DFT results

compound  symmetry  method  result
Zn8AgCu4  I4/mmm  DFT (r2SCAN)  worst-axis ρ_0λ 15.4 ×10⁻¹⁶ Ω m²
AlNiLaN  P4/nmm  DFT (r2SCAN)  worst-axis ρ_0λ 17.3 ×10⁻¹⁶ Ω m²
Rh2MgSc2  Immm  DFT (r2SCAN)  worst-axis ρ_0λ 17.3 ×10⁻¹⁶ Ω m²
scandium monotelluride (ScTe)  P6_3/mmc  DFT (r2SCAN)  worst-axis ρ_0λ 42.4 ×10⁻¹⁶ Ω m²
Ru2VP  Cmcm  DFT (r2SCAN)  worst-axis ρ_0λ 40.9 ×10⁻¹⁶ Ω m²
Ba8AgAu2P  P2/m  DFT (r2SCAN)  worst-axis ρ_0λ 83.6 ×10⁻¹⁶ Ω m²; spin polarization of the current -7 %
Pt8LaBaB2  P6/mmm  DFT (r2SCAN)  worst-axis ρ_0λ 38.5 ×10⁻¹⁶ Ω m²
Ni3TeSe  P21/m  DFT (r2SCAN)  worst-axis ρ_0λ 26.5 ×10⁻¹⁶ Ω m²
SnAg5Sc6  Immm  DFT (r2SCAN)  worst-axis ρ_0λ 22.0 ×10⁻¹⁶ Ω m²
Fe3Cr5  Cmmm  DFT (r2SCAN)  worst-axis ρ_0λ 121 ×10⁻¹⁶ Ω m²
InCu3Sr2  Fmmm  DFT (r2SCAN)  worst-axis ρ_0λ 40.4 ×10⁻¹⁶ Ω m²
Ti3GaCN  P-3m1  DFT (r2SCAN)  worst-axis ρ_0λ 65.8 ×10⁻¹⁶ Ω m²
Sn3Rh4Y  R-3m  DFT (r2SCAN)  worst-axis ρ_0λ 27.5 ×10⁻¹⁶ Ω m²
Ti2Te2S  P2_1/m  DFT (r2SCAN)  worst-axis ρ_0λ 266 ×10⁻¹⁶ Ω m²; spin polarization of the current -21 %
SnAu6Li5  Immm  DFT (r2SCAN)  worst-axis ρ_0λ 20.8 ×10⁻¹⁶ Ω m²
TiZr4SiSb2  I4/mcm  DFT (r2SCAN)  worst-axis ρ_0λ 35.0 ×10⁻¹⁶ Ω m²
Pt6Mg5Ge  Cmmm  DFT (r2SCAN)  worst-axis ρ_0λ 22.4 ×10⁻¹⁶ Ω m²
BiRhY  Pnma  DFT (r2SCAN)  worst-axis ρ_0λ 28.4 ×10⁻¹⁶ Ω m²
ordered VW1.5Mo0.5  C2/m  DFT (r2SCAN)  worst-axis ρ_0λ 12.2 ×10⁻¹⁶ Ω m²
Al2Sr5Si7  C2/m  DFT (r2SCAN)  worst-axis ρ_0λ 87.4 ×10⁻¹⁶ Ω m²
ZnNiYSi2  I-4m2  DFT (r2SCAN)  worst-axis ρ_0λ 21.4 ×10⁻¹⁶ Ω m²
IrFeCuS4  Imma  DFT (r2SCAN)  worst-axis ρ_0λ 323 ×10⁻¹⁶ Ω m²
Ba6P2Br3Cl  C2/m  r2SCAN+rVV10  worst-axis ρ_0λ 36.5 ×10⁻¹⁶ Ω m²
Ga7Ba2Ge  P-4m2  DFT (r2SCAN)  worst-axis ρ_0λ 84.6 ×10⁻¹⁶ Ω m²
GaInAu3Sb  P2_1/m  DFT (r2SCAN)  worst-axis ρ_0λ 20.4 ×10⁻¹⁶ Ω m²
TaAu5  P4/mmm  DFT (r2SCAN)  worst-axis ρ_0λ 16.8 ×10⁻¹⁶ Ω m²
SnHg2Rb2I4  I4/mmm  r2SCAN+rVV10  worst-axis ρ_0λ 458 ×10⁻¹⁶ Ω m²
Sc5Ti5Sn6  Amm2  DFT (r2SCAN)  worst-axis ρ_0λ 52.8 ×10⁻¹⁶ Ω m²; spin polarization of the current -7 %
Sc3Hf3TaN8  R-3m  DFT (r2SCAN)  worst-axis ρ_0λ 18.3 ×10⁻¹⁶ Ω m²
ordered Sr0.5Ca0.5Au5  Pmmm  DFT (r2SCAN)  worst-axis ρ_0λ 20.6 ×10⁻¹⁶ Ω m²
Y2TiPt4Ga3  P-4m2  DFT (r2SCAN)  worst-axis ρ_0λ 56.8 ×10⁻¹⁶ Ω m²; spin polarization of the current 2 %
Y4SiAsS2  P2/m  DFT (r2SCAN)  worst-axis ρ_0λ 26.3 ×10⁻¹⁶ Ω m²